## the gas-phase dissociation Ge(SiCl3)Cl3 → Ge(SiCl3)Cl2 + Cl
PBE0-D3(BJ)//ωB97X-D3(BJ) results
remark: not checked against measurements
bond dissociation energy (BDE) at 0 K: 3.77 eV

## amorphous In-Ga oxide (In:Ga = 1:1), O atom (neighbours Ga at 1.93 Å (which has 5 O), In at 2.18 Å (6 O), In at 2.19 Å (7 O), In at 2.36 Å (6 O); 2.48 Å from the defect) at interstitial H (charge -1; as H on metal; nearest metals Ga at 1.7 Å, In at 2.0 Å, Ga at 2.7 Å, In at 3.3 Å and In at 3.3 Å)
LAK ΔSCF on r²SCAN geometries results
remark: not checked against measurements; a learned potential made the glass; usually not the lowest form at this charge; without the cell's charged background, about 0.2 eV higher per unit of positive charge
O 1s chemical shift in binding energy, referenced to the average of all O sites in the defect-free film: -0.81 eV

## gas-phase dissociative electron attachment e⁻ + SiMe → Si + CH3⁻
r²SCAN-D4//ωB97X-D3(BJ) results
remark: not checked against measurements
thermodynamic threshold (T = 0 K): 2.95 eV

## intermediate in the aqueous cleavage of the Si-Si bond of Si(OSiH3)(SiH3)(OH)-SiH3 (a cluster model of silicon with oxygen) by F⁻, 3 further explicit waters, etchant at 1 mol/L, associative path; at this point: adduct
ωB97M-V/SMD//B3LYP-D4 results
Wiberg index of the scissile Si–Si bond to the leaving group: 0.90
q_IAO(central Si): 1.13 e
IAO charge q(Si) of the leaving atom: 0.30 e
Wiberg bond index (WBI) for the new Si-F bond: 0.37

## gas-phase dissociative ionization e⁻ + TiCpF3 → TiF3⁺ + Cp + 2 e⁻
B2GP-PLYP-D3(BJ)//ωB97X-D3(BJ) results
remark: not checked against measurements
thermodynamic threshold (T = 0 K): 12.63 eV

## α-quartz silica, interstitial iridium atom (Ir_i), lowest formation energy configuration for each q
hybrid DFT (HSE06) results
remark: energies and stresses disagree on it; not checked against measurements
relaxation volume in charge state +2 with the Fermi level at the valence band maximum: 8.8 Å3
relaxation volume (charge state +2, electron reservoir at the CBM): 42.4 Å3

## HZO in #7, copper-for-hafnium substitution (CuHf), polar orthorhombic phase, Hf and Zr in alternate (001) planes, charge -2, spin 1/2, about C1 symmetry, nucleus: O with 1 Hf at 2.11 Å, 2 Zr at 2.12 to 2.21 Å and 1 Cu at 2.19 Å, 2.19 Å from the atom with the most spin
hybrid DFT (HSE06) results
PAW-sphere p spin population of the atom: 0.037 electrons

## bare Ru(0001), tricarbonyl(trimethylenemethane)ruthenium adsorbed on a full inhibitor layer of 1,2,4-triazole (bound by triazole → C2H3N3*; 3.8 per nm²), less one molecule per cell,, 1.57 nm² cell
transition-state theory on rev-vdW-DF2//r²SCAN+rVV10 results
remark: not checked against measurements; it binds more strongly between the inhibitors; with estimated vibrations
activation energy for molecular desorption from the Arrhenius equation at 250 °C: 0.54 eV
log10 of the rate constant for non-dissociative desorption in s⁻¹ at 150 °C: 11.1
log10 of the rate constant for non-dissociative desorption in s⁻¹ at 250 °C: 12.3

## adsorbed CH2C(CH2)O on Cu(111)
RPBE//rev-vdW-DF2 results
remark: the same calculation in rev-vdW-DF2 missed its lab check
formation energy relative to CH4(g), H2O(g) and H2(g): 5.10 eV

## third transition state in the aqueous cleavage of the Si-Si bond of Si(OH)2-Si on an edge of a ten-atom cage cut from silicon and capped with H, as on a (100) face (a cluster model of silicon) by HF, 3 further explicit waters, etchant at 1 mol/L, associative path; at this point: 2 H transfers
B3LYP-D4/C-PCM results
r(Si–Si_leaving): 4.154 angstrom
imaginary frequency (absolute value): 825 cm-1

## fluorinated monoclinic HfO2(-111), with 18.3 F per nm², one impact of a neutral 35 eV Ar atom, incident along the normal, aimed at a point 0.1 Å from the highest Hf atom, on a line that passes 0.54 Å from F 1.8 Å above the top and 0.10 Å from Hf at the top, slab at 0 K
r²SCAN molecular dynamics results
remark: one trajectory, not a mean
kinetic energy of the atoms remaining in or on the target in the last MD frame (319 fs): 9.18 eV
ΔE_pot at end of run (319 fs): 11.25 eV
E_diss (damping into the surrounding solid, end of the 319 fs run): 9.99 eV

## AsH3 on Si(111) whose top Si atoms each carry one CH3, not dissociated, surface concentration 0.87E14 cm-2
rev-vdW-DF2//r²SCAN+rVV10 results
remark: not checked against measurements
electronic adsorption energy ΔE_ads, exothermic negative: -0.14 eV

## the reaction CH3NC* → CH3N* + C* on Mo(321)
RPBE//rev-vdW-DF2 results
ETS − EIS, with the adsorbed reactant as initial state: 0.84 eV

## a single Rh adatom on monolayer h-BN, unreacted with the surface
HSE06+D3(BJ)//r²SCAN+rVV10 results
remark: the same calculation in r2SCAN+rVV10 missed its lab check
adatom binding energy Eb, free-atom reference (positive = bound): 0.89 eV

## bare (101) surface of anatase TiO2, ordered monolayer of the thiol C6H6S (R-SH → RS* + H*, R = phenyl, H* on a surface anion)
optB88-vdW on rev-vdW-DF2 geometries results
remark: this kind of calculation missed its lab check; at one density or more, protons moved, so the layer isn't quite the equation's product
SAM packing density with the lowest energy per adsorbate (2.58 vs 3.45 vs 5.17): 2.58 molecules/nm²

## O_i in a-In-Ga-Zn-O (In:Ga:Zn = 10:1:1), O_a–O_b peroxo species when q = 0, r(O_a–In) = 2.12 Å, r(O_a–Ga) = 2.15 Å, r(O_b–In) = 2.17, 2.18 Å
DD-PBE0 results
remark: a learned potential made the glass; not checked against measurements, and a related check on crystals missed; one site in one model
(0/2−) thermodynamic transition level below the conduction band edge: 0.93 eV
(0/2−) thermodynamic transition level above the valence band edge: 1.76 eV